Computed values

When TiLi₃RbO₄ (I4/m, #87) is calculated with r2SCAN, the ΔE_f is -2.50 eV/atom.
We ran r2SCAN on AgRb₂F₄ (Cmce, #64) (remark: the magnetic order is undecided) and found that its largest site-resolved magnetic moment is 0.57 μ_B, its saturation magnetization is 0.09 T and its energy of the lowest non-ferromagnetic order relative to the ferromagnetic state is 0.0 meV per magnetic atom.
We ran r2SCAN on Au₂Mg₃Li (P4mm, #99) and found that its atomic volume is 17.8 Å³ per atom.
We ran r2SCAN on Pb₂LiF₅ (I4₁/a, #88) and found that its magnetic moment per atom is 0.00 Bohr magnetons per atom.
When HfFeSb (F-43m) is calculated with PBE, the mass per unit volume is 10.26 g/cm^3, the E_hull (compound itself excluded from the hull) is 8 meV/atom, the atomization energy per atom is 5.04 eV/atom and the total density of states (TDOS) at E_F is 0.82 per eV per atom.
We ran r2SCAN on CrFeY₃N₅ (Imm2, #44) and found that its bulk modulus K is 177 GPa.
We ran r2SCAN on kyawthuite (bismuth antimonate) and found that its high-frequency dielectric constant ε_∞ (r2SCAN) is 4.95.
We ran r2SCANh on sodium barium orthovanadate (P3, #143) and found that its calculated energy band gap is 5.38 eV.